[r2SCAN] self-trapped holes (a peroxide at charge +2) in amorphous Ga-Zn oxide (Ga:Zn = 1:1), on atoms within a few Å of an O site at the top of the valence band, originally bonded to Zn at 1.86 Å, Ga at 1.97 Å, Zn at 2.01 Å, Zn at 2.01 Å, Fermi level at the conduction band minimum, against the perfect film (remark: a learned potential made the glass; not checked against measurements, and a related check on crystals missed; one site in one model; the holes would rather be in the valence band): charged-state formation energy (q = +2) = 3.10 eV
[r2SCAN+rVV10] anion-substituted wurtzite Al0.67Sc0.33N with 4.17 C and 4.17 O atoms per 100 anion sites, zero external stress, random alloy modelled by one Al32Sc16C2N44O2 SQS, no domain walls (remark: not checked against measurements): piezoelectric tensor component e33 = 2.61 C/m², piezoelectric tensor component e31 = -0.75 C/m², piezoelectric tensor component e15 = -0.25 C/m², effective e31 of a clamped film = -2.36 C/m²
[r2SCAN] amorphous In-Ga-Zn-O (In:Ga:Zn = 4:1:1), O atom (bonded to 2 In and 1 Ga; 3.51 Å from the defect) at an O vacancy holding two H (charge +2; as one H on metal and a hydroxyl; the missing O was bonded to 2 In, 1 Ga and 1 Zn; nearest metals In at 1.6 Å, Ga at 2.4 Å, In at 2.5 Å, Zn at 2.8 Å and In at 3.7 Å) (remark: not checked against measurements; a learned potential made the glass; without the cell's charged background, about 0.2 eV higher per unit of positive charge; with the core hole its sign may differ): initial-state O 1s binding energy relative to the average for oxygen in the defect-free film = 0.01 eV, initial-state ΔBE(O 1s) vs. the same atom without the defect = -0.30 eV
[rev-vdW-DF2] solid Ga2(C2H7N2)2(Me)4 (C2H7N2 has SMILES CN(C)[NH-]), molecular crystal, space group P-1, Z = 1 in the primitive cell (remark: this method missed its lab check on differences between like compounds; melting and decomposition are ignored; this method overstates metal-organics' vapor pressures, on average over tenfold; this functional's sublimation energies depend on the pseudopotentials): log₁₀(P_sat/Pa) at 25 °C = 0.3, log₁₀(P_sat/Pa) at 75 °C = 2.6, log₁₀(P_sat/Pa) at 125 °C = 4.4, sublimation point at 1 Torr = 336 K
[rev-vdW-DF2] surface reaction SiHN(C(CH3)(NCH3))(CH3)(ads) → Me-amd(ads) + SiH(ads) on NiSi(111) (Ni/Si termination), Me-amd: N,N'-dimethylacetamidinate (remark: not checked against measurements; the surface itself rearranges): ΔE_r (each adsorbed species calculated separately) = -0.72 eV
[HSE06] N_O substitutional defect in the Ti3AlC(001)/m-HfO2(001)/Ti3AlC(001) heterostructure, d = 1.7 Å from the electrode's outermost plane, interface 1, 2 Hf + 1 Ti coordination, 7.5×10¹³ cm^-2 (remark: one site in one model; the defect moves or rebonds away from this site; run without spin; only its sign was checked against measurements): change in n-type Schottky barrier height, ΔSBH_n (positive with rising EWF) = 0.13 eV
[HSE06-D3//r2SCAN+rVV10] Hf(OEt)4 adsorbed on Si0.5Ge0.5(100)-(2×1), with one H on each dimer atom, coverage 0.41 per nm², reacted: its Hf on 1 Ge, 1 of its O on 1 Si, inserted into a surface bond, and in the surface 1 Ge-Si bond opened (remark: not checked against measurements; one random arrangement of the alloy; counts from the monomer, though the vapour can be largely dimers; other products may be lower): energy of reactive adsorption from the gas phase, negative for exothermic adsorption = -0.90 eV
[ωB97M-V//ωB97X-D3(BJ)] reaction HfCl2(OH)2⁺(g) → HfCl(OH)2(g) + Cl⁺(g) (remark: not checked against measurements): 0 K dissociation energy = 7.65 eV
[ωB97M(2) with measured sublimation enthalpies and rev-vdW-DF2's formation energy of the solid] the reaction IrF6(g) + 4/5 Si2H6(g) → IrSi(s) + 3/5 SiHF3(g) + 21/5 HF(g) (remark: the same calculation in ωB97M-V missed its lab check): enthalpy of reaction at 298 K = -11.15 eV
[HSE06 ΔSCF on r2SCAN+rVV10 geometries] clean surface of InGaZnO4 in the amorphous phase, Ga atom (bonded to 3 C, and to O of the surface) of intact adsorbed GaMe3, surface coverage 0.86 nm⁻² (remark: not checked against measurements; one small patch, and a learned potential made the glass; at best metastable, as a reacted form is lower): Ga 2p3/2 XPS chemical shift vs. Ga bonded to 3 C in gas-phase TMGa = -0.95 eV
[LAK on r2SCAN geometries] amorphous In-Ga-Zn-O (In:Ga:Zn = 1:1:2), O atom (neighbours Zn at 1.99 Å (which has 4 O), In at 2.07 Å (4 O), In at 2.17 Å (6 O); 2.83 Å from the defect) at an O vacancy (charge +1; the missing O was bonded to 2 In and 1 Ga; nearest metals In at 2.1 Å, Ga at 2.5 Å, In at 2.6 Å, Zn at 3.1 Å and In at 4.0 Å) (remark: not checked against measurements; a learned potential made the glass; this form is never the stable one in HSE06): A_iso(¹⁷O) = -49.0 MHz, smallest-magnitude principal value of the ¹⁷O hyperfine tensor = -37.6 MHz, ¹⁷O hyperfine principal value (intermediate in magnitude) = -38.2 MHz, largest-magnitude principal value of the ¹⁷O hyperfine tensor = -71.2 MHz
[HSE06] hexagonal Mg2Ni, r2SCAN-relaxed structure: Fermi velocity averaged over the Fermi surface = 6.95 ×10⁵ m/s
[PBEsol] bcc K: length of lattice vector a = 5.215 angstrom [measured: a = 5.344 Å]
[ωB97M-V//ωB97X-D3(BJ)] reaction TiF3(NH3)⁺(g) → TiF2(NH3)⁺(g) + F(g) (remark: not checked against measurements): 0 K dissociation energy = 5.23 eV
[rev-vdW-DF2] 0°-aligned WS2/WS2 bilayer (bottom layer AbA, top layer BcB), under -4% biaxial strain, stacking listed bottom to top, anions in uppercase (remark: not checked against measurements): electrostatic potential difference (vacuum above minus vacuum below) = -46.4 mV, wavenumber of the rigid-layer shear mode = 16.8 cm-1, out-of-plane rigid-layer mode frequency = 29.1 cm-1, energy spacing between the highest and second-highest valence bands at K = 53 meV, mean on-site electrostatic potential of the top layer with respect to that of the bottom layer = -44.3 mV
[r2SCAN on r2SCAN+rVV10 geometries] Bi_Hf at the 180° domain wall on (010) in polar orthorhombic Hf0.5Zr0.5O2 (space group Pca2_1), Pbca-like wall with tetragonal mode reversed and polar layers in registry, layered cation order along c, q = -1, defect at (0, 0, 0) in the nonpolar parent cell, one defect per 53 Å² of wall (remark: not checked against measurements; uncorrected for its images' field, which can attract the wall): domain-wall binding energy of the defect (positive = bound) = 0.072 eV, absolute value of the defect energy difference between the two domains = 0.000 eV